Calculated properties

dried amorphous SiO2, with strained, exposed Si and 1.4 free OH per nm², Cl atom (in Cl5Ta; bonded to Ta; Cl-Ta 2.32 Å; one of 3 alike) of reacted TaCl5 (inserted into a surface Si-O bond), coverage 0.69 per nm²; PBEsol ΔSCF on r²SCAN+rVV10 geometries (remark: its lab check passed, but had no case like this; one small patch, and a learned potential made the glass; the surface is metastable, as it has a lower form; other products may be lower); BE(Cl 2p3/2) relative to E_vac of the surface prior to adsorption (single-line experimental calibration): 204.44 eV
pair of neutral Mg and Sn atoms in vacuum, lowest-energy spin-unrestricted solution found; scalar-relativistic r²SCAN; difference between the numbers of majority- and minority-spin electrons at 2 Å: 2; difference between the numbers of majority- and minority-spin electrons at 2.2 Å: 2; difference between the numbers of majority- and minority-spin electrons at 2.4 Å: 2
LuTe₃ (No. 63), r2SCAN cell and atomic positions, with b > c > a; DFT (PBEsol) (remark: without dispersion, so weakly bound layers or chains may lie too far apart); ballistic conductance per unit area across the (111) plane: 0.424 ×10¹⁵ S/m²
gaseous IrO2Cl, name: chlorodioxoiridium; ωB97M-V//ωB97X-D3(BJ) (remark: not checked against measurements; the double hybrid and the other functionals disagree); first vertical ionization energy: 10.74 eV
Al(CH₃CH(CH₂)CH₃)2F* → Al(CH₃CH(CH₂)CH₃)2* + F* on the Al/Co-terminated CoAl(110) surface; harmonic transition-state theory on r²SCAN+rVV10//rev-vdW-DF2 (remark: the same calculation in rev-vdW-DF2 missed its lab check on barriers; only an estimate, as no saddle converged; the slab's lower magnetic state isn't used); log10 of the forward rate constant in s⁻¹ at 200 °C: 8.1; log10 of the forward rate constant in s⁻¹ at 300 °C: 9.0; log10 of the forward rate constant in s⁻¹ at 400 °C: 9.6; common logarithm of the rate constant of the back reaction in s⁻¹ per site, at 300 °C and unit coverages: 11.8; log10 of the reactive sticking coefficient at 300 °C: 0.0
Σ97 (978)[11-2] symmetric tilt grain boundary in bcc Ta; r2SCAN meta-GGA (remark: not checked against measurements); work of cohesion of the perfect crystal across the grain-boundary planes: 5.90 J m⁻²
gas-phase electron–Si₂H₆ collision process yielding the Si₂H₅⁺ fragment ion, a neutral H atom and 2 free electrons; ωB97M-V//ωB97X-D3(BJ) (remark: not checked against measurements); thermodynamic threshold energy at 0 K: 11.30 eV
a-InGaZnO (In:Ga:Zn = 1:3:2), Ga atom (bonded to 4 O; 3.37 Å from the defect) at interstitial H (charge -1; as a hydroxyl; nearest metals Zn at 2.4 Å, In at 2.7 Å, Ga at 2.7 Å, Zn at 2.7 Å and In at 2.8 Å); HSE06 on r²SCAN geometries (remark: such values missed their lab check; a learned potential made the glass; metals trap two of the electrons, and in HSE06 such forms are almost never as stable as charge +1; includes a lasting rearrangement of the glass); C_Q (e²qQ/h) of ⁷¹Ga: 20.9 MHz